Relaxed structures from a DFT study of these cases:
- H2 adsorbed on methylated amorphous SiO2 (a model of SiOCH), with 2.8 Si-CH3 and 1.4 OH per nm², carrying the product of O-H* + Ru(EtCp)(NC4H4) → O-Ru(EtCp)* + pyrrole
- the reaction Ru(EtCp)* + H2 → RuH(EtCp)* + H* (with that H on an atom that held the fragment) on methylated amorphous SiO2 (a model of SiOCH), with 2.8 Si-CH3 and 1.4 OH per nm², carrying the product of O-H* + Ru(EtCp)(NC4H4) → O-Ru(EtCp)* + pyrrole
- the reaction Ru(EtCp)* + H2 → RuH* + EtCpH on methylated amorphous SiO2 (a model of SiOCH), with 2.8 Si-CH3 and 1.4 OH per nm², carrying the product of O-H* + Ru(EtCp)(NC4H4) → O-Ru(EtCp)* + pyrrole

They can include metastable forms and reference structures, such as a clean host or a free molecule. Learned potentials proposed many of the starting structures, and made any amorphous part.

A slab (C11H28O56RuSi29), relaxed in r2SCAN+rVV10 with the first 34 atoms held:
125
Lattice="12.0481 0 0 -0.1842 12.0409 0 0 0 30" pbc="T T F"
H 6.495 8.504 6
H 1.397 2.37 6.221
H 5.891 4.253 6.189
H 11.44 11.547 6.236
O 0.269 11.59 6.618
O 0.771 2.226 6.933
O 8.161 3.645 7.092
H 10.634 4.226 7.212
Si 6.606 3.958 7.436
Si 6.571 8.685 7.449
Si 0.771 0.764 7.654
O 7.192 10.182 7.744
H 2.94 4.14 7.884
Si 9.444 3.98 8.027
O 5.941 2.668 8.148
O 7.549 7.546 8.092
O 5.076 8.57 8.086
O 2.237 0.405 8.21
O 6.488 5.182 8.481
O 9.145 0.083 8.704
O 11.695 0.874 8.784
O 9.067 5.368 8.81
O 3.884 10.753 8.875
O 9.703 2.679 8.951
Si 7.654 6.183 8.968
Si 7.948 10.878 9
Si 3.326 0.06 9.346
Si 10.2 1.178 9.301
Si 4.285 9.267 9.312
O 8.806 9.659 9.647
O 2.968 8.441 9.835
O 6.863 11.426 10.101
O 5.329 9.28 10.562
O 2.308 11.819 10.685
Si 3.019 4.297 9.33
O 3.017 5.893 9.467
O 4.473 1.163 9.661
Si 5.369 2.513 9.672
O 4.387 3.745 9.99
O 1.804 3.6 10.149
O 7.306 6.46 10.517
Si 2.848 7.023 10.578
O 6.534 2.619 10.817
O 10.325 1.088 10.903
Si 9.2 9.481 11.213
O 1.402 6.791 11.281
O 11.726 3.263 11.53
O 10.677 10.03 11.477
O 4.13 7.033 11.585
Si 1.296 3.315 11.663
O 9.019 7.966 11.718
Si 7.094 11.467 11.714
Si 10.466 2.336 11.925
O 9.038 3.158 11.863
Si 7.675 7.09 11.95
Si 4.966 8.401 11.918
Si 7.583 2.406 12.04
Si 2.002 0.296 12.131
O 7.943 0.841 12.064
O 8.166 10.341 12.098
O 1.967 1.931 12.21
O 0.311 11.838 12.326
O 6.406 7.959 12.515
O 1.681 4.576 12.64
Si 1.152 6.122 12.744
O 5.861 11.277 12.744
Si 11.424 10.618 12.783
O 3.979 9.251 12.871
O 8.006 5.967 13.038
O 0.268 9.364 13.284
O 2.731 11.616 13.26
O 10.757 1.833 13.414
O 11.692 6.129 13.351
O 7.087 2.742 13.548
O 1.923 7.174 13.732
H 9.221 3.885 13.77
O 10.386 11.25 13.868
Si 3.351 10.284 13.957
Si 1.13 8.484 14.333
Si 5.967 11.238 14.407
Si 10.36 0.712 14.519
H 7.126 9.117 14.536
O 9.166 4.29 14.645
Si 8.501 5.781 14.579
H 8.278 10.417 14.826
O 8.807 1.017 14.871
Si 7.404 1.854 14.92
Si 11.302 6.477 14.931
O 2.263 9.496 14.882
O 4.528 10.719 14.95
O 6.258 0.706 14.954
O 9.713 6.816 14.966
C 7.261 10.085 15.021
H 6.223 5.501 15.429
O 0.061 7.855 15.377
C 7.098 6.079 15.727
H 6.828 7.137 15.693
O 11.309 0.873 15.796
H 11.453 4.16 15.75
H 0.888 5.08 16.071
C 11.844 5.129 16.058
H 7.124 9.949 16.097
C 7.227 2.784 16.492
H 6.328 3.401 16.491
H 8.09 3.406 16.713
H 7.348 5.831 16.759
H 10.142 9.393 16.839
H 11.513 5.328 17.08
H 7.115 2.043 17.285
H 0.741 9.328 17.35
Ru 11.437 11.838 17.362
C 10.648 9.938 17.625
H 8.193 11.246 17.613
C 0.008 9.894 17.903
C 10.039 10.857 18.557
C 8.588 11.204 18.632
H 9.023 1.3 18.875
C 0.27 10.757 19.006
H 8.059 10.384 19.134
H 7.424 0.702 19.336
C 8.49 0.474 19.353
H 1.245 10.978 19.414
C 11.092 11.353 19.404
H 11.164 0.06 20.174
H 8.8 0.429 20.398

A slab (C11H30O56RuSi29), relaxed in r2SCAN+rVV10 with the first 34 atoms held:
127
Lattice="12.0481 0 0 -0.1842 12.0409 0 0 0 30" pbc="T T F"
H 6.495 8.504 6
H 1.397 2.37 6.221
H 5.891 4.253 6.189
H 11.44 11.547 6.236
O 0.269 11.59 6.618
O 0.771 2.226 6.933
O 8.161 3.645 7.092
H 10.634 4.226 7.212
Si 6.606 3.958 7.436
Si 6.571 8.685 7.449
Si 0.771 0.764 7.654
O 7.192 10.182 7.744
H 2.94 4.14 7.884
Si 9.444 3.98 8.027
O 5.941 2.668 8.148
O 7.549 7.546 8.092
O 5.076 8.57 8.086
O 2.237 0.405 8.21
O 6.488 5.182 8.481
O 9.145 0.083 8.704
O 11.695 0.874 8.784
O 9.067 5.368 8.81
O 3.884 10.753 8.875
O 9.703 2.679 8.951
Si 7.654 6.183 8.968
Si 7.948 10.878 9
Si 3.326 0.06 9.346
Si 10.2 1.178 9.301
Si 4.285 9.267 9.312
O 8.806 9.659 9.647
O 2.968 8.441 9.835
O 6.863 11.426 10.101
O 5.329 9.28 10.562
O 2.308 11.819 10.685
Si 3.017 4.298 9.329
O 3.022 5.894 9.461
O 4.474 1.162 9.662
Si 5.367 2.514 9.67
O 4.382 3.742 9.991
O 1.799 3.606 10.147
O 7.307 6.463 10.516
Si 2.851 7.021 10.573
O 6.536 2.629 10.809
O 10.32 1.085 10.904
Si 9.199 9.485 11.215
O 1.404 6.787 11.271
O 11.724 3.254 11.533
O 10.674 10.035 11.492
O 4.133 7.031 11.583
Si 1.292 3.313 11.66
O 9.021 7.969 11.719
Si 7.089 11.471 11.715
Si 10.464 2.327 11.935
O 9.039 3.156 11.871
Si 4.973 8.396 11.915
Si 7.577 2.415 12.038
Si 7.679 7.09 11.95
Si 1.998 0.295 12.129
O 7.929 0.849 12.063
O 8.163 10.346 12.097
O 1.971 1.93 12.203
O 0.307 11.841 12.332
O 6.41 7.958 12.517
O 1.677 4.574 12.64
Si 1.148 6.121 12.734
O 5.855 11.278 12.744
Si 11.415 10.628 12.8
O 3.989 9.245 12.873
O 8.011 5.962 13.033
O 11.686 6.137 13.334
O 0.259 9.377 13.313
O 2.726 11.605 13.255
O 10.76 1.831 13.424
O 7.062 2.765 13.537
O 1.921 7.173 13.721
H 9.226 3.873 13.765
Si 3.352 10.275 13.949
O 10.383 11.263 13.887
Si 1.131 8.476 14.339
Si 5.957 11.264 14.408
Si 10.342 0.731 14.551
O 9.164 4.276 14.641
Si 8.501 5.769 14.575
H 7.062 9.132 14.696
H 8.265 10.415 14.726
O 8.769 1.029 14.831
O 6.212 0.743 14.936
Si 7.378 1.874 14.908
Si 11.302 6.467 14.92
O 2.277 9.478 14.881
O 4.516 10.734 14.95
H 1.516 1.997 15.011
H 2.773 3.239 15.04
O 9.714 6.8 14.965
C 7.263 10.145 15.048
H 3.217 1.544 15.206
H 6.224 5.478 15.417
O 0.07 7.834 15.383
C 2.462 2.286 15.472
H 11.491 4.129 15.695
C 7.094 6.063 15.718
H 6.817 7.119 15.68
O 11.221 0.919 15.855
H 0.913 5.077 16.002
C 11.868 5.101 16.014
H 7.229 10.145 16.141
H 11.41 10.535 16.054
C 7.214 2.786 16.494
H 6.302 3.383 16.522
H -0.126 10.166 16.631
H 8.068 3.423 16.706
H 3.022 11.614 16.706
H 7.34 5.821 16.752
C 2.294 2.406 16.983
H 11.554 5.274 17.046
Ru 0.171 11.82 16.994
H 1.552 3.173 17.217
H 7.138 2.03 17.279
H 3.239 2.736 17.434
C 2.248 11.859 17.419
C 1.886 1.139 17.658
C 1.631 10.943 18.32
H 1.828 9.883 18.372
C 0.886 0.999 18.657
H 0.251 1.792 19.022
C 0.632 11.65 19.051
H -0.032 11.231 19.792

A slab (C11H30O56RuSi29), relaxed in r2SCAN+rVV10 with the first 34 atoms held:
127
Lattice="12.0481 0 0 -0.1842 12.0409 0 0 0 30" pbc="T T F"
H 6.495 8.504 6
H 1.397 2.37 6.221
H 5.891 4.253 6.189
H 11.44 11.547 6.236
O 0.269 11.59 6.618
O 0.771 2.226 6.933
O 8.161 3.645 7.092
H 10.634 4.226 7.212
Si 6.606 3.958 7.436
Si 6.571 8.685 7.449
Si 0.771 0.764 7.654
O 7.192 10.182 7.744
H 2.94 4.14 7.884
Si 9.444 3.98 8.027
O 5.941 2.668 8.148
O 7.549 7.546 8.092
O 5.076 8.57 8.086
O 2.237 0.405 8.21
O 6.488 5.182 8.481
O 9.145 0.083 8.704
O 11.695 0.874 8.784
O 9.067 5.368 8.81
O 3.884 10.753 8.875
O 9.703 2.679 8.951
Si 7.654 6.183 8.968
Si 7.948 10.878 9
Si 3.326 0.06 9.346
Si 10.2 1.178 9.301
Si 4.285 9.267 9.312
O 8.806 9.659 9.647
O 2.968 8.441 9.835
O 6.863 11.426 10.101
O 5.329 9.28 10.562
O 2.308 11.819 10.685
Si 3.015 4.3 9.329
O 3.017 5.896 9.466
O 4.474 1.163 9.663
Si 5.368 2.515 9.671
O 4.38 3.743 9.991
O 1.796 3.61 10.148
O 7.308 6.464 10.517
Si 2.851 7.023 10.579
O 6.536 2.633 10.81
O 10.325 1.086 10.903
Si 9.205 9.486 11.213
O 1.409 6.785 11.289
O 11.725 3.255 11.545
O 10.682 10.035 11.478
O 4.135 7.032 11.584
Si 1.294 3.317 11.661
O 9.024 7.971 11.718
Si 7.093 11.468 11.715
Si 10.467 2.322 11.94
O 9.042 3.153 11.878
Si 4.973 8.399 11.917
Si 7.579 2.414 12.038
Si 7.681 7.094 11.95
Si 2.005 0.295 12.13
O 7.93 0.849 12.055
O 8.171 10.348 12.095
O 1.974 1.932 12.203
O 0.318 11.836 12.342
O 6.412 7.963 12.517
O 1.683 4.571 12.65
O 5.864 11.273 12.749
Si 1.158 6.121 12.755
Si 11.422 10.617 12.793
O 3.982 9.249 12.868
O 8.012 5.969 13.035
O 0.269 9.36 13.287
O 2.747 11.624 13.255
O 10.765 1.812 13.426
O 11.701 6.127 13.367
O 7.065 2.758 13.539
O 1.931 7.176 13.739
H 9.219 3.881 13.752
Si 3.357 10.284 13.947
O 10.385 11.242 13.875
Si 1.132 8.485 14.339
Si 5.966 11.258 14.413
Si 10.337 0.7 14.544
O 9.174 4.282 14.63
Si 8.508 5.773 14.575
H 1.017 1.979 14.733
H 7.057 9.125 14.715
H 8.275 10.395 14.723
O 8.762 0.999 14.811
O 6.207 0.738 14.942
Si 7.384 1.859 14.906
Si 11.306 6.485 14.945
O 2.267 9.504 14.875
O 9.715 6.808 14.969
O 4.528 10.717 14.951
H 1.767 2.176 15.113
C 7.272 10.139 15.055
H 6.23 5.477 15.418
O 0.07 7.858 15.39
C 7.102 6.057 15.724
H 6.828 7.114 15.699
H 11.397 4.179 15.808
O 11.175 0.837 15.877
H 0.884 5.037 16.042
C 11.843 5.136 16.077
H 7.247 10.15 16.147
Ru 0.99 1.346 16.396
C 7.251 2.772 16.494
H 6.36 3.399 16.529
H 8.125 3.384 16.699
H 3.164 11.759 16.653
H 7.351 5.802 16.754
H 3.649 2.369 16.987
H 1.061 10.096 17.034
H 11.567 5.369 17.109
C 2.687 0.365 17.212
H 7.159 2.019 17.28
C 2.858 1.767 17.405
H 10.797 11.02 17.511
C 1.315 11.984 17.927
C 0.809 10.581 17.98
C 1.743 2.243 18.156
H 11.058 9.413 18.209
C 11.365 10.458 18.255
H 1.558 3.269 18.436
C 0.925 1.105 18.512
H 1.383 10.045 18.749
H -0.002 1.148 19.064
H 11.107 10.84 19.245

A slab (C11H28O56RuSi29), relaxed in r2SCAN+rVV10 with the first 34 atoms held:
125
Lattice="12.0481 0 0 -0.1842 12.0409 0 0 0 30" pbc="T T F"
H 6.495 8.504 6
H 1.397 2.37 6.221
H 5.891 4.253 6.189
H 11.44 11.547 6.236
O 0.269 11.59 6.618
O 0.771 2.226 6.933
O 8.161 3.645 7.092
H 10.634 4.226 7.212
Si 6.606 3.958 7.436
Si 6.571 8.685 7.449
Si 0.771 0.764 7.654
O 7.192 10.182 7.744
H 2.94 4.14 7.884
Si 9.444 3.98 8.027
O 5.941 2.668 8.148
O 7.549 7.546 8.092
O 5.076 8.57 8.086
O 2.237 0.405 8.21
O 6.488 5.182 8.481
O 9.145 0.083 8.704
O 11.695 0.874 8.784
O 9.067 5.368 8.81
O 3.884 10.753 8.875
O 9.703 2.679 8.951
Si 7.654 6.183 8.968
Si 7.948 10.878 9
Si 3.326 0.06 9.346
Si 10.2 1.178 9.301
Si 4.285 9.267 9.312
O 8.806 9.659 9.647
O 2.968 8.441 9.835
O 6.863 11.426 10.101
O 5.329 9.28 10.562
O 2.308 11.819 10.685
Si 3.018 4.297 9.331
O 3.014 5.893 9.468
O 4.474 1.163 9.661
Si 5.369 2.513 9.672
O 4.387 3.745 9.99
O 1.804 3.6 10.149
O 7.306 6.459 10.517
Si 2.846 7.023 10.578
O 6.533 2.619 10.82
O 10.325 1.089 10.903
Si 9.2 9.48 11.212
O 1.402 6.793 11.285
O 11.724 3.266 11.53
O 10.677 10.027 11.475
O 4.128 7.033 11.586
Si 1.295 3.316 11.663
O 9.018 7.965 11.718
Si 7.094 11.467 11.714
Si 10.467 2.336 11.927
O 9.038 3.158 11.869
Si 7.674 7.09 11.95
Si 4.965 8.401 11.917
Si 7.583 2.405 12.043
Si 2.002 0.297 12.131
O 7.946 0.841 12.062
O 8.166 10.341 12.097
O 1.964 1.931 12.211
O 0.313 11.833 12.325
O 6.404 7.958 12.514
O 1.681 4.577 12.641
Si 1.153 6.122 12.747
O 5.861 11.281 12.743
Si 11.426 10.613 12.781
O 3.979 9.251 12.871
O 8.003 5.968 13.04
O 0.268 9.359 13.284
O 2.733 11.618 13.26
O 10.765 1.83 13.413
O 11.692 6.131 13.354
O 7.086 2.735 13.553
O 1.925 7.174 13.736
H 9.218 3.888 13.767
O 10.389 11.246 13.866
Si 3.351 10.285 13.957
Si 1.131 8.484 14.337
Si 5.968 11.234 14.406
Si 10.368 0.709 14.517
H 7.134 9.115 14.488
O 9.166 4.291 14.644
Si 8.5 5.782 14.58
H 8.276 10.411 14.831
O 8.813 1.012 14.864
Si 7.41 1.848 14.925
Si 11.302 6.479 14.934
O 2.262 9.498 14.882
O 4.529 10.718 14.949
O 6.268 0.697 14.965
O 9.712 6.819 14.965
C 7.258 10.068 15.004
H 6.228 5.495 15.448
O 0.062 7.856 15.382
C 7.102 6.081 15.733
H 6.825 7.137 15.689
O 11.314 0.868 15.797
H 11.447 4.163 15.756
H 0.884 5.078 16.074
C 11.84 5.131 16.062
H 7.107 9.899 16.072
C 7.246 2.775 16.5
H 6.348 3.393 16.509
H 8.111 3.396 16.715
H 9.917 9.432 16.7
H 7.36 5.846 16.766
H 11.511 5.332 17.084
H 7.141 2.032 17.294
H 8.005 11.522 17.318
Ru 11.27 11.808 17.374
H 0.441 9.233 17.477
C 10.366 9.95 17.537
C 11.734 9.835 17.958
H 7.457 9.314 18.413
C 9.713 10.9 18.408
C 8.283 11.322 18.356
H 8.356 0.224 18.898
C 7.354 10.259 18.949
H 6.312 10.574 18.883
C -0.122 10.68 19.09
C 10.696 11.335 19.365
H 0.815 10.849 19.599
H 7.59 10.072 19.998
H 10.715 0.041 20.128

A slab (C11H28O56RuSi29), relaxed in r2SCAN+rVV10 with the first 34 atoms held:
125
Lattice="12.0481 0 0 -0.1842 12.0409 0 0 0 30" pbc="T T F"
H 6.495 8.504 6
H 1.397 2.37 6.221
H 5.891 4.253 6.189
H 11.44 11.547 6.236
O 0.269 11.59 6.618
O 0.771 2.226 6.933
O 8.161 3.645 7.092
H 10.634 4.226 7.212
Si 6.606 3.958 7.436
Si 6.571 8.685 7.449
Si 0.771 0.764 7.654
O 7.192 10.182 7.744
H 2.94 4.14 7.884
Si 9.444 3.98 8.027
O 5.941 2.668 8.148
O 7.549 7.546 8.092
O 5.076 8.57 8.086
O 2.237 0.405 8.21
O 6.488 5.182 8.481
O 9.145 0.083 8.704
O 11.695 0.874 8.784
O 9.067 5.368 8.81
O 3.884 10.753 8.875
O 9.703 2.679 8.951
Si 7.654 6.183 8.968
Si 7.948 10.878 9
Si 3.326 0.06 9.346
Si 10.2 1.178 9.301
Si 4.285 9.267 9.312
O 8.806 9.659 9.647
O 2.968 8.441 9.835
O 6.863 11.426 10.101
O 5.329 9.28 10.562
O 2.308 11.819 10.685
Si 3.013 4.296 9.33
O 3.001 5.891 9.469
O 4.472 1.165 9.661
Si 5.366 2.515 9.67
O 4.383 3.747 9.989
O 1.801 3.59 10.145
O 7.304 6.464 10.515
Si 2.845 7.024 10.579
O 6.529 2.624 10.816
O 10.319 1.084 10.902
Si 9.201 9.483 11.215
O 1.4 6.803 11.287
O 11.72 3.257 11.526
O 10.674 10.036 11.492
O 4.133 7.027 11.579
Si 1.289 3.313 11.658
O 9.019 7.967 11.718
Si 7.091 11.467 11.714
Si 10.458 2.333 11.923
O 9.032 3.158 11.859
Si 4.969 8.394 11.913
Si 7.576 2.411 12.04
Si 7.675 7.09 11.95
Si 2.002 0.296 12.132
O 7.931 0.845 12.066
O 8.167 10.345 12.097
O 1.967 1.933 12.216
O 0.313 11.838 12.331
O 6.407 7.959 12.517
O 1.669 4.58 12.63
Si 1.142 6.127 12.745
O 5.858 11.266 12.741
Si 11.425 10.621 12.799
O 3.972 9.241 12.859
O 8.002 5.957 13.03
O 11.681 6.138 13.346
O 0.271 9.367 13.293
O 2.738 11.616 13.261
O 10.746 1.835 13.413
O 7.075 2.752 13.546
O 1.917 7.169 13.741
H 9.225 3.877 13.773
Si 3.353 10.272 13.946
O 10.402 11.26 13.894
Si 1.124 8.48 14.346
Si 5.968 11.242 14.405
Si 10.35 0.724 14.53
O 9.151 4.278 14.648
Si 8.487 5.77 14.575
H 7.081 9.116 14.687
H 8.282 10.401 14.725
O 6.224 0.723 14.931
O 8.787 1.015 14.857
Si 7.389 1.857 14.916
H 2.311 3.272 14.946
Si 11.285 6.485 14.928
O 2.268 9.49 14.88
O 4.531 10.705 14.94
O 9.694 6.81 14.956
C 7.279 10.129 15.042
H 4.037 2.935 15.068
H 3.45 4.592 15.219
H 6.209 5.468 15.407
O 0.05 7.853 15.382
C 3.228 3.552 15.467
H 3.39 0.711 15.693
H 11.454 4.154 15.718
C 7.074 6.057 15.713
H 6.791 7.111 15.678
O 11.27 0.925 15.818
H 0.877 5.092 16.036
C 11.833 5.125 16.037
H 7.242 10.125 16.134
C 7.213 2.773 16.497
H 6.323 3.403 16.495
C 2.899 0.78 16.65
H 8.081 3.384 16.727
H 7.318 5.813 16.747
Ru 0.82 1.018 16.884
C 3.073 3.368 16.971
H 11.51 5.303 17.066
H 2.183 10.692 17.099
H 7.088 2.026 17.284
C 2.655 1.993 17.373
H 2.348 4.082 17.374
C 2.174 11.728 17.4
H 4.024 3.592 17.473
C 1.771 0.225 18.59
C 1.958 1.639 18.57
H 1.582 2.339 19.302
H 1.057 11.705 19.345

A slab (C11H30O56RuSi29), relaxed in r2SCAN+rVV10 with the first 34 atoms held:
127
Lattice="12.0481 0 0 -0.1842 12.0409 0 0 0 30" pbc="T T F"
H 6.495 8.504 6
H 1.397 2.37 6.221
H 5.891 4.253 6.189
H 11.44 11.547 6.236
O 0.269 11.59 6.618
O 0.771 2.226 6.933
O 8.161 3.645 7.092
H 10.634 4.226 7.212
Si 6.606 3.958 7.436
Si 6.571 8.685 7.449
Si 0.771 0.764 7.654
O 7.192 10.182 7.744
H 2.94 4.14 7.884
Si 9.444 3.98 8.027
O 5.941 2.668 8.148
O 7.549 7.546 8.092
O 5.076 8.57 8.086
O 2.237 0.405 8.21
O 6.488 5.182 8.481
O 9.145 0.083 8.704
O 11.695 0.874 8.784
O 9.067 5.368 8.81
O 3.884 10.753 8.875
O 9.703 2.679 8.951
Si 7.654 6.183 8.968
Si 7.948 10.878 9
Si 3.326 0.06 9.346
Si 10.2 1.178 9.301
Si 4.285 9.267 9.312
O 8.806 9.659 9.647
O 2.968 8.441 9.835
O 6.863 11.426 10.101
O 5.329 9.28 10.562
O 2.308 11.819 10.685
Si 3.018 4.303 9.329
O 3.023 5.897 9.47
O 4.474 1.162 9.663
Si 5.369 2.513 9.673
O 4.381 3.741 9.992
O 1.795 3.617 10.145
O 7.304 6.467 10.514
Si 2.85 7.025 10.582
O 6.533 2.628 10.819
O 10.325 1.084 10.902
Si 9.203 9.484 11.213
O 1.407 6.785 11.29
O 11.725 3.254 11.543
O 10.678 10.038 11.476
O 4.131 7.038 11.591
Si 1.293 3.32 11.657
O 9.023 7.968 11.718
Si 7.093 11.468 11.716
Si 10.466 2.321 11.938
O 9.043 3.153 11.873
Si 7.677 7.094 11.948
Si 4.972 8.404 11.919
Si 7.583 2.41 12.044
Si 2.003 0.3 12.127
O 7.937 0.845 12.059
O 8.166 10.343 12.096
O 1.978 1.937 12.195
O 0.312 11.848 12.334
O 6.411 7.965 12.517
O 1.68 4.571 12.65
Si 1.154 6.121 12.755
Si 11.426 10.621 12.785
O 5.864 11.28 12.751
O 3.988 9.259 12.872
O 7.999 5.959 13.026
O 0.287 9.369 13.263
O 2.739 11.629 13.256
O 10.761 1.812 13.424
O 11.695 6.123 13.366
O 7.087 2.748 13.552
O 1.925 7.174 13.742
H 9.23 3.884 13.755
Si 3.356 10.293 13.949
O 10.394 11.238 13.878
Si 1.13 8.492 14.33
Si 5.967 11.254 14.416
Si 10.365 0.697 14.552
H 0.878 2.155 14.623
O 9.185 4.293 14.629
Si 8.499 5.776 14.565
H 7.056 9.113 14.692
H 8.27 10.387 14.731
O 8.794 0.996 14.845
Si 7.409 1.853 14.921
Si 11.285 6.508 14.933
O 9.694 6.83 14.943
O 2.268 9.503 14.87
O 6.234 0.73 14.955
H 1.601 2.469 14.956
C 7.265 10.123 15.049
O 4.521 10.738 14.955
H 6.231 5.446 15.418
O 0.05 7.88 15.367
C 7.092 6.046 15.715
H 6.797 7.097 15.68
O 11.254 0.833 15.854
H 11.362 4.225 15.873
H 0.845 5.091 16.096
C 11.805 5.192 16.11
H 7.231 10.117 16.142
Ru 0.996 1.614 16.317
H 3.768 0.838 16.498
C 7.265 2.769 16.505
H 6.351 3.362 16.548
H 8.119 3.411 16.701
H 7.347 5.808 16.748
H 3.163 3.442 16.91
H -0.163 10.647 16.977
H 2.374 10.588 16.996
C 2.947 1.221 17.088
H 11.513 5.47 17.126
H 7.207 2.015 17.295
C 2.636 2.592 17.316
C 1.976 0.41 17.791
H 0.483 9.243 17.838
C 1.796 10.962 17.842
C 0.409 10.33 17.851
C 1.442 2.646 18.099
C 1.058 1.297 18.428
H 0.93 3.546 18.406
H -0.158 10.617 18.739
H 2.349 10.667 18.743
H 0.187 1.012 18.996

A slab (C11H28O56RuSi29), relaxed in r2SCAN+rVV10 with the first 34 atoms held:
125
Lattice="12.0481 0 0 -0.1842 12.0409 0 0 0 30" pbc="T T F"
H 6.495 8.504 6
H 1.397 2.37 6.221
H 5.891 4.253 6.189
H 11.44 11.547 6.236
O 0.269 11.59 6.618
O 0.771 2.226 6.933
O 8.161 3.645 7.092
H 10.634 4.226 7.212
Si 6.606 3.958 7.436
Si 6.571 8.685 7.449
Si 0.771 0.764 7.654
O 7.192 10.182 7.744
H 2.94 4.14 7.884
Si 9.444 3.98 8.027
O 5.941 2.668 8.148
O 7.549 7.546 8.092
O 5.076 8.57 8.086
O 2.237 0.405 8.21
O 6.488 5.182 8.481
O 9.145 0.083 8.704
O 11.695 0.874 8.784
O 9.067 5.368 8.81
O 3.884 10.753 8.875
O 9.703 2.679 8.951
Si 7.654 6.183 8.968
Si 7.948 10.878 9
Si 3.326 0.06 9.346
Si 10.2 1.178 9.301
Si 4.285 9.267 9.312
O 8.806 9.659 9.647
O 2.968 8.441 9.835
O 6.863 11.426 10.101
O 5.329 9.28 10.562
O 2.308 11.819 10.685
Si 3.02 4.301 9.333
O 3.011 5.896 9.472
O 4.471 1.166 9.662
Si 5.37 2.514 9.673
O 4.39 3.749 9.989
O 1.812 3.607 10.165
O 7.3 6.465 10.513
Si 2.848 7.025 10.585
O 6.529 2.618 10.827
O 10.325 1.085 10.901
Si 9.204 9.477 11.211
O 1.409 6.792 11.302
O 11.729 3.26 11.532
O 10.683 10.022 11.473
O 4.134 7.034 11.587
Si 1.297 3.319 11.675
O 9.02 7.962 11.717
Si 7.098 11.467 11.714
O 9.039 3.162 11.845
Si 10.463 2.337 11.919
Si 7.675 7.087 11.948
Si 4.973 8.4 11.919
Si 7.589 2.411 12.044
Si 1.998 0.298 12.128
O 7.941 0.843 12.071
O 8.173 10.343 12.094
O 1.977 1.935 12.223
O 0.304 11.85 12.317
O 6.412 7.962 12.517
O 1.672 4.577 12.667
O 5.865 11.268 12.741
Si 1.147 6.129 12.767
Si 11.429 10.619 12.776
O 3.988 9.245 12.879
O 7.993 5.947 13.023
O 2.735 11.609 13.245
O 0.298 9.381 13.267
O 10.742 1.838 13.409
O 11.686 6.138 13.369
O 7.116 2.751 13.56
H 9.267 3.887 13.798
O 1.917 7.178 13.76
O 10.386 11.247 13.856
Si 3.355 10.281 13.955
Si 1.127 8.502 14.346
Si 5.978 11.241 14.405
Si 10.378 0.707 14.517
Si 8.488 5.784 14.567
H 3.445 1.406 14.75
O 9.191 4.311 14.662
H 7.075 9.099 14.674
H 8.279 10.38 14.731
O 6.269 0.717 14.934
O 8.832 1.018 14.899
Si 7.426 1.854 14.931
Si 11.263 6.529 14.933
O 9.673 6.858 14.925
O 2.272 9.504 14.889
O 4.527 10.741 14.945
C 7.273 10.108 15.039
H 2.257 3.748 15.333
H 6.227 5.425 15.427
O 0.029 7.9 15.369
C 3.07 1.701 15.716
H 11.585 4.21 15.745
C 7.076 6.049 15.711
H 6.759 7.092 15.658
O 11.374 0.84 15.758
C 2.44 2.945 16.031
C 11.774 5.217 16.118
H 7.23 10.095 16.131
H 0.792 5.329 16.327
Ru 1.077 1.381 16.36
C 7.232 2.767 16.51
H 6.29 3.317 16.538
H 8.055 3.445 16.715
H 7.336 5.833 16.748
C 3.079 0.901 16.896
H 3.258 11.927 16.962
H 11.242 5.332 17.066
H 7.194 2.014 17.301
C 2.066 2.907 17.413
H 1.527 3.678 17.942
C 2.457 1.637 17.953
H 2.159 0.052 19.312
C 2.234 1.143 19.344
H 0.107 1.541 19.431
H 3.128 1.37 19.939
C 1.004 1.732 20.024
H 1.098 2.811 20.154
H 0.861 1.292 21.011
